mBJ predicts that MgCdZn2O4 (Imm2) (remark: doubtful: the cells may differ in a second way, such as a distortion that only some of them made, so their differences needn't come from the stated change) has an orientationally averaged effective hole mass (harmonic average) of 1.341 mₑ.

LDA gives Cl3 Ge2 Mg2 N3 (R3) an orientationally averaged effective hole mass (harmonic average) of 0.952 mₑ.